First-principles data

| compound | space group | system | theory | remark | defect formation energy [eV] |
|---|---|---|---|---|---|
| Sn6Sb2TeSe3 | P-1 | neutral vacancy on the Sn sublattice (VSn) (next to 3 Sb and 3 Se), 36-atom supercell, referenced to the pure elements | r2SCAN | doubtful: the cells may differ in a second way, such as a distortion that only some of them made, so their differences needn't come from the stated change | 0.5 |
| ordered W0.8Mo0.2S2 | R3m | neutral vacancy on the S sublattice (VS) (site 6 of 10), 45-atom supercell, referenced to the pure elements | rVV10 | - | 3.0 |
| TiNbMoGa | P4mm | neutral Nb on the Ti site (NbTi), 32-atom supercell, referenced to the pure elements | PBEsol | - | 0.5 |
| BaAgO2 | P4/mmm | neutral Ag vacancy, 32-atom cell, from the pure elements | PBEsol | - | 0.8 |
| FeNi14Si | P4/mmm | neutral Si on the Ni site (SiNi) (site 3 of 5), 32-atom supercell, referenced to the pure elements | r2SCAN | - | -1.4 |
| SrMg2Zn2 | I4/mmm | neutral Sr on the Zn site (SrZn), 25-atom supercell, referenced to the pure elements | r2SCAN | - | 2.0 |
| Ru3P2 | P-3m1 | neutral vacancy on the P sublattice (VP), in the phosphorus-rich limit, using a cell of 30 atoms | HSE06 | doubtful: it includes the strain energy of another functional's geometry | 5.5 |
| Ag5BiTe6 | C2/m | neutral vacancy on the Te sublattice (VTe) (site 2 of 2), 36-atom supercell, referenced to the pure elements | LDA | doubtful: it includes the strain energy of another functional's geometry | 1.0 |
| Pt2AgGa2 | P4/mbm | neutral Pt on the Ag site (PtAg), 30-atom supercell, referenced to the pure elements | PBEsol | - | -0.1 |
| BaZnAl3 | I4mm | neutral vacancy on the Zn sublattice (VZn), 45-atom supercell, referenced to the pure elements | HSE06 | doubtful: it includes the strain energy of another functional's geometry | 1.5 |
| Ru3Ir2Cu2Al3 | P-1 | neutral Ru vacancy (8-fold site), 30-atom cell, from the pure elements | r2SCAN | - | 0.9 |
| ZrTa3Ir4Si4 | Pm | neutral Ta vacancy (next to 6 Ir, 5 Si, 2 Ta and 2 Zr), 24-atom cell, from the pure elements | vdW-DF-cx | doubtful: it includes the strain energy of another functional's geometry | 3.4 |
| Sr3Ga3Al2 | P21/m | neutral vacancy on the Ga sublattice (VGa) (9-fold site), 32-atom supercell, referenced to the pure elements | PET-MAD-S 1.6 (machine-learned potential) | - | 1.4 |
| WCr4Al | F-43m | neutral He interstitial (He_i), 24-atom supercell, referenced to the pure elements | r2SCAN | - | 5.1 |
| Ba2TiSe4 | P21/m | neutral O interstitial (O_i), 28-atom supercell, referenced to the pure elements | PBEsol | - | -1.5 |
| germanium carbide (GeC) | P2/m | neutral vacancy on the Ge sublattice (VGe) (site 1 of 2), in the germanium-rich limit, using a cell of 32 atoms | r2SCAN | doubtful: it includes the strain energy of another functional's geometry | 2.6 |
| Ga6P3As2Sb | Pm | neutral F interstitial (F_i), 24-atom supercell, referenced to the pure elements | PBEsol | - | -1.8 |
| CoNiAs | P-62m | neutral Ni on the As site (NiAs) (next to 3 Co and 6 Ni), 27-atom supercell, referenced to the pure elements | SevenNet-0 (machine-learned potential) | doubtful: it relaxed to a cell whose proportions differ from the given one's by over 8% | 1.4 |
| Zr4SnSe5Te5 | P3m1 | neutral Sn on the Te site (SnTe) (site 4 of 5), 45-atom supercell, referenced to the pure elements | SevenNet-0 (machine-learned potential) | doubtful: it includes the strain energy of another functional's geometry | 1.6 |
| CaAgBi | Cmc21 | neutral vacancy on the Ag sublattice (VAg), 24-atom supercell, referenced to the pure elements | LDA | doubtful: it includes the strain energy of another functional's geometry | 0.4 |
| MgAgZn2Se4 | I-42m | neutral Ar interstitial, 32-atom cell, from the pure elements | TM | doubtful: it includes the strain energy of another functional's geometry | 0.5 |
| Sc3ZrO | Cm | neutral vacancy on the Zr sublattice (VZr) (12-fold site), 30-atom supercell, referenced to the pure elements | HSE06 | doubtful: it includes the strain energy of another functional's geometry | 2.1 |
| Ga5AlP3Sb3 | Pmm2 | neutral vacancy on the P sublattice (VP) (site 2 of 3), 24-atom supercell, referenced to the pure elements | HSE06 | doubtful: it includes the strain energy of another functional's geometry | 3.4 |
| MgHfTi2O7 | C2 | neutral Li interstitial, 33-atom cell, from the pure elements | PBEsol | - | -0.6 |
| Ga5AlAs5Sb | Pm | neutral interstitial Ga (Ga_i), 24-atom supercell, referenced to the pure elements | PBEsol+D3 | doubtful: it includes the strain energy of another functional's geometry | 1.9 |
| Zr3MoRh2 | P4/mmm | neutral vacancy on the Rh sublattice (VRh), 24-atom supercell, referenced to the pure elements | rVV10 | doubtful: it includes the strain energy of another functional's geometry | 2.5 |
| ZrSi2C3 | Pmm2 | neutral vacancy on the C sublattice (VC) (site 3 of 4), 48-atom supercell, referenced to the pure elements | SCAN | doubtful: it includes the strain energy of another functional's geometry | 0.1 |
| ordered Hg0.6Zn0.4Se | Cm | neutral vacancy on the Hg sublattice (VHg) (site 2 of 3), 30-atom supercell, referenced to the pure elements | PBEsol | doubtful | 1.9 |
| Sr4Mg3Al | P4/mmm | neutral Sr vacancy (8-fold site), 32-atom cell, from the pure elements | r2SCAN | - | 1.4 |
| NbPd9Al2 | P4/mmm | neutral vacancy on the Nb sublattice (VNb), 48-atom supercell, referenced to the pure elements | PBEsol | doubtful: the cells may differ in a second way, such as a distortion that only some of them made, so their differences needn't come from the stated change | 3.2 |
| In3Al2AsSb4 | C2 | neutral In vacancy (next to 4 Sb), 30-atom cell, from the pure elements | r2SCAN | - | 3.0 |
| CsK2InCl6 | R3 | neutral interstitial In (In_i), 40-atom supercell, referenced to the pure elements | MACE-MPA-0 (machine-learned potential) | - | 0.0 |